Calculated properties

r2SCAN+rVV10//rev-vdW-DF2 gives the reaction SiH2I2* → SiH2I* + I* on Si-terminated PtSi(011) (axes b < a < c) precovered with 6.3 I per nm² (1.58 nm² surface supercell) (remark: the same calculation in rev-vdW-DF2 missed its lab check on clean surfaces' barriers; the barrier may be too high, as the path starts above the reactants' lowest state; the layer rearranges into a higher form than its reference, and a lower one may exist; it binds differently on the clean surface) a TS energy shift, covered minus clean surface, gas-referenced of 1.86 eV. r2SCAN meta-GGA gives an O atom (bonded to 1 In and 2 Ga; 3.43 Å from the defect) at interstitial H (charge -1; as H on metal; nearest metals In at 1.7 Å, Ga at 2.7 Å, In at 2.8 Å, Ga at 2.8 Å and Ga at 3.4 Å) in amorphous ternary oxide containing indium and gallium in a mole ratio of 1 to 1 (remark: not checked against measurements; a learned potential made the glass; usually not the lowest form at this charge; without the cell's charged background, about 0.2 eV higher per unit of positive charge; with the core hole its sign may differ) a ΔE<sub>B</sub>(O 1s, initial state) with respect to the pristine-film O average of 0.54 eV and an O 1s BE shift (initial state only, same atom, defective minus pristine) of 0.06 eV. harmonic transition-state theory on RPBE//rev-vdW-DF2 predicts that the reaction NiCp(NO)* → Ni(NO)* + (Cp)* on Si-terminated NiSi2(111) precovered with 7.8 H per nm² (1.15 nm² surface supercell) (remark: the layer rearranges into a higher form than its reference, and a lower one may exist; the path may rise further; only an estimate, as no saddle converged; may be too fast, as any rise to the separated fragments isn't counted) has a log10 of the reactive sticking coefficient at 300 °C, neglecting site blocking by the layer of -25.8. r2SCAN+rVV10//rev-vdW-DF2 gives conversion of one Mo(C<sub>6</sub>H<sub>6</sub>)<sub>2</sub>(g) with 6 CH<sub>3</sub>CH<sub>2</sub>OH(g) to Mo(s), releasing 6 CH<sub>3</sub>CHO(g) and 6 C<sub>2</sub>H<sub>4</sub>(g) (remark: this method missed its lab check, putting depositions too far uphill) a free energy change of the reaction at 300 °C, 1 bar of each gas of -0.22 eV. r2SCAN+rVV10 predicts that a freestanding (101)-oriented Hf<sub>0.5</sub>Zr<sub>0.5</sub>O<sub>2</sub> thin film 8 cation layers thick, cut from the ferroelectric orthorhombic Pca2_1 phase (c as polar axis, alternating Hf and Zr planes, positive face gaining 1 O²⁻ and negative face losing 1 O²⁻ per cell of 37 Å²) (remark: not checked against measurements; includes the effect of the field from its faces' net charge; the bare film is only metastable; it may have no barrier to the lower form; only metastable) has a total-energy difference from the pristine slab per charge pair introduced at the surfaces (negative = stabilizing) of 0.504 eV. DFT (PBEsol) predicts that the polar Pca2₁ phase of Hf<sub>0.5</sub>Zr<sub>0.5</sub>O<sub>2</sub> with 6.25 cat.% Lu and compensating vacancies on 1.56% of O sites ((111) layer under equibiaxial strain of -2%, one Hf<sub>15</sub>Zr<sub>15</sub>Lu<sub>2</sub>O<sub>63</sub> special quasi-random cell, domain-wall-free switching through Pbcm with oxygen displaced across the cation layers) (remark: the same calculation in r2SCAN+rVV10 missed its lab check; real films switch at far lower fields) has an intrinsic switching field from the maximum slope of the energy path, forward of 16.6 MV/cm and an intrinsic E<sub>c</sub> from the steepest slope of the path (backward) of 15.1 MV/cm. r2SCAN + harmonic transition-state theory gives P<sub>i</sub> migration in tantalum carbide (TaC) in Fm-3m, #225 (P on the C sublattice in equilibrium, displaced C ejected, ambient 1 bar PH<sub>3</sub> plus 1 bar H<sub>2</sub>, dilute-limit, compound formation neglected) (remark: not checked against measurements; the small cell strains the interstitial, raising its energy; the small cell strains the saddle, raising its energy; reaching this path from the most stable site may cost more) a log10 permeability in atoms/(m·s) at 100 °C of -110.4, a log10 permeability in atoms/(m·s) at 400 °C of -51.0 and a log10 permeability in atoms/(m·s) at 800 °C of -23.4. r2SCAN+rVV10 gives the reaction Br* + H* → HBr(g) (recombinative desorption) at the two atoms of one dimer (C-Br and C-H) on diamond(001)-2×1 with the rest of the surface covered by H (surface cell area 1.01 nm²) (remark: the saddle covers only part of the step; the saddle may be that of another motion; the surface rearranged as it relaxed) a ΔZPE‡ of -0.17 eV. PBEsol ΔSCF on r2SCAN+rVV10 geometries predicts that a Cl atom (bonded to Mo; accepting an H bond from O; one of 2 alike) of intact adsorbed MoCl5 on SiO<sub>2</sub>(101) (α-cristobalite, OSiMe3: 2.4 nm⁻², OH: 2.4 nm⁻²) (adsorption density 0.61 nm⁻²) (remark: its lab check passed, but had no case like this; one of several forms of this termination) has a Cl 2p3/2 core ionization energy (relative to the vacuum level of the surface with no adsorbate, calibrated using one experimental peak) of 203.69 eV. HSE06 hybrid DFT predicts that a N–vacancy defect pair (N<sub>O</sub>–V<sub>Al</sub>) in theta-aluminum oxide (charge 0, spin 1, on the Al site with 4 O at a mean 1.77 Å and the O site with 3 Al at a mean 1.83 Å, about Cs symmetry, nucleus: O with 4 Al at 1.79 to 2.02 Å, 3.2 Å from the atom with the most spin) has a p-projected spin magnetization within the atom's PAW sphere of 0.009 electrons. LAK on r2SCAN geometries gives an O atom (bonded to 3 In and 1 Ga; 3.39 Å from the defect) at interstitial H (charge +1; as a hydroxyl; nearest metals Ga at 2.3 Å, Ga at 2.6 Å, In at 2.7 Å, Zn at 3.2 Å and In at 3.2 Å) in amorphous multicomponent oxide with In, Ga and Zn cations in a mole ratio of 4:1:1 (remark: such values missed their lab check; a learned potential made the glass) an electric quadrupole coupling constant C_Q of the O-17 nucleus of -2.02 MHz. LAK ΔSCF on r2SCAN geometries gives an O atom (of a hydroxyl; neighbours Ga at 1.96 Å (which has 5 O), In at 2.17 Å (4 O); H at 0.978 Å; 0.98 Å from the defect) at interstitial H (charge -1; as a hydroxyl; nearest metals Ga at 2.4 Å, In at 2.8 Å, Ga at 2.9 Å, Ga at 3.1 Å and Ga at 3.4 Å) in amorphous ternary oxide containing indium and gallium in a mole ratio of 1 to 2 (remark: a learned potential made the glass; metals trap two of the electrons, and in HSE06 such forms are almost never as stable as charge +1; without the cell's charged background, about 0.2 eV higher per unit of positive charge) an O 1s binding energy relative to the average for oxygen in the defect-free film of 0.89 eV. G0W0@ωB97X-D3(BJ)//ωB97X-D3(BJ) predicts that gaseous SiEt(OMe)2 (name: ethyldimethoxosilicon) (remark: not checked against measurements) has a binding energy of occupied level 1, counted from the highest, with levels of like energy grouped of 7.6 eV, a binding energy of occupied level 2, counted from the highest, with levels of like energy grouped of 10.6 eV, a binding energy of occupied level 3, counted from the highest, with levels of like energy grouped of 10.9 eV, a binding energy of occupied level 4, counted from the highest, with levels of like energy grouped of 11.3 eV, a binding energy of occupied level 5, counted from the highest, with levels of like energy grouped of 11.7 eV and a binding energy of occupied level 6, counted from the highest, with levels of like energy grouped of 11.9 eV. transition-state theory on RPBE with PBEsol's prefactor gives the Mn monomer at an A step (square microfacet) on Ru(0001) (remark: the same calculation in r2SCAN+rVV10 missed its lab check on barriers) a hopping rate per path along the step edge, at its foot, at 25 °C of 63000 s⁻¹, a hopping rate per path along the step edge, at its foot, at 100 °C of 2.4e+06 s⁻¹, a hopping rate per path along the step edge, at its foot, at 250 °C of 1.5e+08 s⁻¹ and a hopping rate per path along the step edge, at its foot, at 400 °C of 1.5e+09 s⁻¹. PBEsol on r2SCAN geometries gives Na_i in amorphous Ni<sub>50</sub>Zr<sub>50</sub> (relaxed from the largest voids, site-averaged) (remark: not checked against measurements; a learned potential made the glass; other atoms move most in some hops) an E<sub>sol</sub> at the saddle point of the easiest hop, referenced to bulk Na of 3.24 eV. HSE06 hybrid DFT gives Ru on Ba's site in rhombohedral BaTiO3 in R3m (with the pure elements as reservoirs) (remark: a hybrid suits this metal reservoir poorly; not checked against measurements) a defect formation energy ΔH<sub>D</sub>,q (q = -3, E<sub>F</sub> = E<sub>V</sub>) of 18.24 eV. B3LYP-D4/C-PCM predicts that the first transition state for acid hydrolysis with H<sub>3</sub>O⁺ of the Si-Ge bond between Si(OH)<sub>3</sub> and GeH<sub>3</sub> in a SiGe cluster model, in water (3 further explicit waters, etchant at 1 mol/L, associative path; at this point: Si-O forms) has an interatomic distance r(Si-Ge) for the bond to the departing group of 2.385 angstrom, a magnitude of the imaginary vibrational frequency of 80 cm⁻¹, a Si-O distance (forming bond) of 2.232 angstrom and an angle between the incoming and leaving groups at the reaction center of 82 °. r2SCAN+rVV10 with HSE06 band edges predicts that Cd on As's site in monoclinic As2Se3 in P21/c (on the 4e site with 3 Se neighbours at a mean 2.42 Å) (remark: this method missed its lab check) has a minimum stable charge q<sub>min</sub> of -1 e. TASK on r2SCAN+rVV10 geometries predicts that 2H-MoTe2 (P63/mmc) with O on 2.08% of the Te sites (5.4×10²⁰ cm⁻³) (bulk layered crystal, periodic array of neutral dopants, at the undoped r2SCAN+rVV10 lattice, no spin-orbit coupling) (remark: not checked against measurements) has an E<sub>c</sub>(K) − E<sub>CBM</sub> in the undoped host of 0.027 eV, a Δ energy of the K conduction valley above the CBM, doped vs. undoped of -0.097 eV, an energy separation of the K valence valley below the VBM in the pristine host of 0.040 eV and a doping-induced change in the depth of the K valence valley below the VBM of 0.101 eV. DLPNO-CCSD(T)/CBS//B3LYP-D4 plus ωB97M-V/SMD solvation gives the aqueous cleavage of the Si-O bond of Si(OH)3-OH by HF2⁻ (2 further explicit waters, etchant at 1 mol/L, associative path) (remark: this method missed its lab check; the change with temperature is unreliable) a log10 of the reaction rate per bond in 1/s from the Eyring equation at 80 °C with 1 M etchant of 5.0. r2SCAN meta-GGA gives V_O–H complex near the a-HfO<sub>2</sub>/a-Al<sub>2</sub>O<sub>3</sub> interface (a-Al<sub>2</sub>O<sub>3</sub> side of interface 1, d = 5.0 Å) (remark: one site in one model; the defect moves or rebonds away from this site; an unsure charge correction; a lower structure may be missing; the passivant doesn't stay bonded at the defect; includes a wider rearrangement of the stack; its depth differs with its charge; not checked against measurements) a binding energy of H relative to interstitial H at 4.6 Å into the amorphous Al<sub>2</sub>O<sub>3</sub>, positive for bound, E<sub>F</sub> at the a-HfO<sub>2</sub> VBM of 0.19 eV and a binding energy (positive if bound) relative to interstitial H 4.6 Å into the amorphous Al<sub>2</sub>O<sub>3</sub>, Fermi level at mid-gap of amorphous HfO<sub>2</sub> of 0.19 eV. LAK + Landauer transport gives O at the Σ9 (114)[1-10] symmetric tilt grain boundary in fcc Rh (interstitial, 0.82 solute atoms per nm²) (remark: the same calculation in r2SCAN missed its lab check on pure metals' clean boundaries; may not be converged) an excess specific resistance relative to the clean boundary of 0.058 fΩ m², an areal resistance of 0.457 fΩ m², a mean probability of electron backscattering at the interface of 52.3 % and a Landauer conductance per unit cross-sectional area of 1.142 ×10¹⁵ S/m². DD-r2SCAN predicts that N on O's site next to O on N's site in Si2N2O in Cmc21 (in its lowest form at each charge) (remark: not checked against measurements) has a lowest of the three principal elastic dipole components, charge -2, Fermi level pinned to the VBM (positive = lattice dilation) of -4.8 eV, an intermediate principal double-force moment of the defect (elastic dipole, positive = expansive), charge -2, Fermi level at the top of the valence band of 0.1 eV and a P<sub>1</sub> in the -2 charge state for E<sub>F</sub> = E<sub>v</sub> (elastic dipole principal values ordered P<sub>1</sub> ≥ P<sub>2</sub> ≥ P<sub>3</sub>, positive for dilatation of the crystal) of 9.1 eV. r2SCAN+rVV10 gives Al,Ta co-doped antipolar orthorhombic Pbca HfO<sub>2</sub> with 6.25% Al and 6.25% Ta on the cation sites (ε<sub>xx</sub> = ε<sub>yy</sub> = -2% referred to the polar phase's (001) plane, this phase's own lowest-energy orientation, one SQS realization, Hf<sub>28</sub>Al<sub>2</sub>Ta<sub>2</sub>O<sub>64</sub>) a CN_eff(O) of 3.4 and a mean bond length around O of 2.112 angstrom. r2SCAN meta-GGA gives a Zn atom (neighbours O at 1.90, 1.96, 1.98 and 2.06 Å; nearest metal Zn at 3.00 Å; 2.45 Å from the defect) at an O vacancy with two H 3.8 and 4.0 Å away (charge +1; as unbonded H and H on metal; the missing O was bonded to 3 Ga; the metals nearest to the vacant site are Ga at 1.7 Å, Ga at 2.1 Å, Ga at 2.5 Å, Ga at 3.0 Å and Ga at 3.4 Å) in amorphous ternary oxide containing gallium and zinc in a mole ratio of 5 to 1 (remark: a learned potential made the glass; the isotropic part lacks core polarization; this form is never the stable one in HSE06) a ⁶⁷Zn isotropic hyperfine parameter A<sub>iso</sub> of -16.1 MHz, a smallest-magnitude principal value of the ⁶⁷Zn hyperfine tensor of -14.9 MHz, a ⁶⁷Zn HFC tensor principal value of intermediate magnitude of -16.3 MHz and a zinc-67 principal hyperfine parameter A of largest magnitude of -17.1 MHz. HSE06 hybrid DFT predicts that Nb on Ga's site in beta-Ga2O3 in C2/m (charge +1, spin 1/2, on the Ga site with 6 O at a mean 2.00 Å, about Cs symmetry, nucleus: O with 2 Ga at 1.88 Å and 1 Nb at 1.97 Å, 1.97 Å from the atom with the most spin) has an isotropic hyperfine parameter a for ¹⁷O of 2.92 MHz, an axial component of the ¹⁷O hyperfine tensor, (A∥ − A<sub>iso</sub>)/2 of 1.14 MHz, a ¹⁷O quadrupolar coupling constant C<sub>Q</sub> of 4.30 MHz, a η<sub>EFG</sub> of 0.60, a Voronoi spin population of the atom of -0.002 electrons and a site-projected net spin of s character (PAW sphere) of -0.001 electrons. DFT (PBEsol) predicts that Pd_2/ZnO(10-10) (wurtzite, bare surface) (most favorable adsorption geometry found, cluster unreacted with the surface) (remark: the same calculation in r2SCAN+rVV10 missed its lab check) has an E<sub>b</sub>/n relative to isolated adatoms (positive = attractive) of 0.32 eV, a dissociation energy for loss of one atom as an isolated adatom of 0.63 eV, a formation energy per atom with respect to bulk metal of 2.06 eV and an average binding energy per atom of the supported cluster, free-atom reference (positive = bound) of 2.38 eV. DD-PBE0 on r2SCAN geometries predicts that an extra Ge atom in amorphous Ta2O5 (charge +4, Fermi level at mid-gap, mean over cells' lowest sites) (remark: not checked against measurements; a learned potential made the glass) has a solution energy relative to a free Ge atom of -5.73 eV. r2SCAN with half a core hole predicts that an O atom (neighbours Ga at 1.85 Å (which has 4 O), Zn at 1.92 Å (5 O), In at 2.39 Å (5 O), In at 2.43 Å (6 O)) in amorphous multicomponent oxide with In, Ga and Zn cations in a mole ratio of 3:2:1 (defect-free quenched configuration #8, spectral broadening 1 eV, measured ZnO peak used as the energy calibration standard) (remark: not checked against measurements; a learned potential made the glass) has a σ<sub>peak</sub> (O K-edge absorption, 1st of 2 peaks) of 0.84 Mb and an oxygen K-edge photoabsorption cross section at peak 2 of 2 of 1.10 Mb. ωB97M-V/SMD//B3LYP-D4 gives the third transition state in the aqueous cleavage of the Hf-O bond of Hf(OSiH3)2(OH)-OSiH3 (a cluster model of a silicate of Hf) by F⁻ (3 further explicit waters, etchant at 1 mol/L, a path on which the metal first binds the new group; at this point: Hf-O breaks) a Hf-O WBO (bond to leaving group) of 0.05, an intrinsic atomic orbital partial charge on the central hafnium atom of 1.76 e and an IAO-derived partial atomic charge on the O being displaced of -0.89 e. HSE06 hybrid DFT predicts that Al on Mg's site next to Ti on Mg's site in MgO in Fm-3m (charge +1, spin 1, about C2v symmetry, nucleus: Ti with 6 O at 2.14 to 2.17 Å, part of the defect and with the most spin) (remark: transition-metal guests' couplings missed their lab check; the orbital term is left out, and may be large) has an A<sub>dip</sub>(⁴⁷Ti) (A∥ = A<sub>iso</sub> + 2A_dip) of -6.09 MHz. HSE06 ΔSCF on r2SCAN+rVV10 geometries gives a C atom (bonded to 3 H and S) of intact adsorbed MeSH on clean monoclinic HfO<sub>2</sub>(-111) slab (adsorption density 0.76 nm⁻²) (remark: not checked against measurements; at best metastable, as a reacted form is lower) a core-level C 1s binding-energy shift (relative to C bonded to 3 H and S in gaseous MeSH) of -0.60 eV.